Computed values

Compound, Space group, System, Functional, Remark, Result
cubic Sc2O3, "Ia-3, No. 206", "oxygen–scandium divacancy, in its lowest form at each charge", DFT (r2SCAN), one charge would lose its carrier to a band; not checked against measurements, E(2-/3-) - E_VBM 4.62 eV; pressure derivative of the (-2/-3) level position above the valence-band maximum 15 meV/GPa; pressure coefficient of the energy separation from the (-2/-3) level up to the CBM -7 meV/GPa
reaction B2* → 2 B* on Al-terminated θ-CuAl2(001), -, -, rev-vdW-DF2, "this method missed its lab check; the saddle has no imaginary mode on a rigid slab; the surface itself rearranges; the barrier may be too low, as DFT didn't follow the whole path", "ETS − EIS, with the adsorbed reactant as initial state 0.94 eV"